Calculations on a gain peak (mostly the umbrella of CH3 bonded to Pt; the lower in wavenumber of 2 such) in the infrared difference spectrum (after less before, reacting groups only, field normal to the surface, 20 cm-1 line width) of the step Pt(MeCp)Me3 → C9H15Pt* + H* (Pt(MeCp)Me3 dissociates at a C-H bond of the ring's methyl) on Ir(111) with a (2×2) O adlayer at quarter-monolayer coverage in fcc hollows (1.0 nm² cell) with r²SCAN+rVV10 (remark: not checked against measurements; the product may have lower forms) yield an IR intensity gain per cell, expressed as a single line of equal peak height of 1.8 km/mol.

With r²SCAN+rVV10, we obtain for a gain peak (mostly the C-O stretch of O bonded to C and two Mo; the 3rd highest in wavenumber of 3 such) in the infrared difference spectrum (after less before, reacting groups only, field normal to the surface, 20 cm-1 line width) of the step Ru(dmbd)(CO)3 → Ru(dmbd)(CO)2* + CO* (dmbd = 2,3-dimethylbutadiene) on bare Mo(110) (1.1 nm² cell) (remark: not checked against measurements; the product may have lower forms) an IR intensity gain per cell, expressed as a single line of equal peak height of 3.5 km/mol.

Calculations on a gain peak (mostly the umbrella of CH3 bonded to Si) in the infrared difference spectrum (after less before, reacting groups only, field normal to the surface, 20 cm-1 line width) of the step Ge-H* + SiMe3(NMe2) → Ge-SiMe3* + HNMe2 on Ge(100)-(2×1)-H phase with all dimers doubly occupied as H–Ge–Ge–H (1.3 nm² cell) with r²SCAN+rVV10 (remark: not checked against measurements; the product may have lower forms) yield an IR intensity gain per cell, expressed as a single line of equal peak height of 4.8 km/mol.

Calculations on a gain peak (mostly the antisymmetric deformation of CH3 bonded to Al and Si) in the infrared difference spectrum (after less before, reacting groups only, field normal to the surface, 20 cm-1 line width) of the step SiMe3(NMe2) → SiMe3* + NMe2* on bare AlN(10-10) (0.9 nm² cell) with r²SCAN+rVV10 (remark: not checked against measurements; the product may have lower forms) yield an IR intensity gain per cell, expressed as a single line of equal peak height of 3.2 km/mol.

Calculations on a gain peak (mostly the antisymmetric deformation of CH3 bonded to C) in the infrared difference spectrum (after less before, reacting groups only, field normal to the surface, 20 cm-1 line width) of the step Si-H* + Hf(NEtMe)4 → Si-Hf(NEtMe)3* + HNEtMe on Si0.5Ge0.5(100)-(2×1) with the single dangling bond of every dimer atom passivated by H (1.2 nm² cell) with r²SCAN+rVV10 (remark: not checked against measurements; one random arrangement of the alloy; the product may have lower forms) yield an IR intensity gain per cell, expressed as a single line of equal peak height of 7.7 km/mol.

With r²SCAN+rVV10, we obtain for a gain peak (mostly the N-H stretch of weakly hydrogen-bonded NH bonded to two Si) in the infrared difference spectrum (after less before, reacting groups only, field normal to the surface, 20 cm-1 line width) of the step N-H* + HfCl4 → N-HfCl3* + HCl on β-Si3N4(0001) with 6.0 NH2 and 6.0 NH per nm² (1.5 nm² cell) (remark: not checked against measurements; the product may have lower forms) an IR intensity gain per cell, expressed as a single line of equal peak height of 13 km/mol.

With r²SCAN+rVV10, we obtain for a gain peak (mostly the N-C stretch of CH2 bonded to C and N) in the infrared difference spectrum (after less before, reacting groups only, field normal to the surface, 20 cm-1 line width) of the step N-H* + Hf(NEtMe)4 → N-Hf(NEtMe)3* + HNEtMe on NH2/H-terminated Si(100)-(2×1) (one of each per dimer, all NH2 on the same side of the dimer row) (1.2 nm² cell) (remark: not checked against measurements; the product may have lower forms) an IR intensity gain per cell, expressed as a single line of equal peak height of 9.6 km/mol.

Calculations on a gain peak (mostly the Si-O stretch of O bonded to Hf and Si) in the infrared difference spectrum (after less before, reacting groups only, field normal to the surface, 20 cm-1 line width) of the step (O)2Hf(NEtMe)2* + H2O → (O)2Hf(NEtMe)(OH)* + HNEtMe (earlier: Hf(NEtMe)4 binds at O-H and loses NEtMe as HNEtMe, then the grafted group loses NEtMe as HNEtMe to another O-H) on a-SiO2 with 4.1 surface OH sites per nm² (1.5 nm² cell) with r²SCAN+rVV10 (remark: not checked against measurements; one small patch, and a learned potential made the glass; the product may have lower forms) yield an IR intensity gain per cell, expressed as a single line of equal peak height of 63 km/mol.